DFT results

rev-vdW-DF2 predicts that an ordered monolayer of the phosphonic acid C12H11O3P (R-PO(OH)2 → RPO3H* + ½ H2, R = biphenyl-4-yl) on bare Cu(111) (4.55 molecules per nm², 2 per cell) (remark: this kind of calculation missed its lab check) has a film thickness from the topmost atom of the uncoated substrate to the topmost atom of the monolayer, ignoring hydrogen of 11.5 Å.
rev-vdW-DF2 predicts that an ordered monolayer of the thiol C4H10S (R-SH → RS* + H*, R = butyl, H* on a surface anion) on bare rutile TiO2(110) (3.49 molecules per nm², 2 per cell) (remark: this kind of calculation missed its lab check; sensitive to the slab's thickness; protons moved, so the layer isn't quite the equation's product) has a film thickness from the topmost atom of the uncoated substrate to the topmost atom of the monolayer, ignoring hydrogen of 4.4 Å.
rev-vdW-DF2 gives an ordered monolayer of the carboxylic acid C11H5F17O2 (R-COOH → RCOO* + H*, R = 1H,1H,2H,2H-perfluorodecyl, H* on a surface anion) on bare m-HfO2(-111) surface (3.44 molecules per nm², 3 per cell) (remark: this kind of calculation missed its lab check) a film thickness from the topmost atom of the uncoated substrate to the topmost atom of the monolayer, ignoring hydrogen of 13.3 Å.
rev-vdW-DF2 predicts that an ordered monolayer of the carboxylic acid C19H38O2 (R-COOH → RCOO* + H*, R = octadecyl, H* on a surface anion) on bare m-ZrO2(-111) surface (2.25 molecules per nm², 1 per cell) (remark: this kind of calculation missed its lab check) has a film thickness from the topmost atom of the uncoated substrate to the topmost atom of the monolayer, ignoring hydrogen of 10.5 Å.
rev-vdW-DF2 gives an ordered monolayer of the alcohol C8H18O (R-OH → RO* + ½ H2, R = octyl) on clean cobalt (0001) surface (3.81 molecules per nm², 1 per cell) (remark: this kind of calculation missed its lab check) a film thickness from the topmost atom of the uncoated substrate to the topmost atom of the monolayer, ignoring hydrogen of 8.7 Å.
rev-vdW-DF2 predicts that an ordered monolayer of the carboxylic acid C12H22O2 (R-COOH → RCOO* + H*, R = undec-10-enyl, H* on a surface anion) on bare α-Al2O3(0001) (5.11 molecules per nm², 1 per cell) (remark: this kind of calculation missed its lab check) has a film thickness from the topmost atom of the uncoated substrate to the topmost atom of the monolayer, ignoring hydrogen of 15.0 Å.
rev-vdW-DF2 gives an ordered monolayer of the thiol C8H18S (R-SH → RS* + ½ H2, R = octyl) on clean ruthenium (0001) surface (3.97 molecules per nm², 1 per cell) (remark: this kind of calculation missed its lab check) a film thickness from the topmost atom of the uncoated substrate to the topmost atom of the monolayer, ignoring hydrogen of 9.2 Å.
rev-vdW-DF2 predicts that an ordered monolayer of the phosphonic acid C7H9O3P (R-PO(OH)2 → RPO3H* + H*, R = benzyl, H* on a surface anion) on bare wurtzite ZnO(10-10) (2.98 molecules per nm², 1 per cell) (remark: this kind of calculation missed its lab check) has a film thickness from the topmost atom of the uncoated substrate to the topmost atom of the monolayer, ignoring hydrogen of 6.3 Å.